First-principles data

Within PBEsol, Ag5CuSn2 in Pm (-0.5% uniaxial strain along [001]) is found to have a maximum first-shell bond length around silver of 3.021 Å.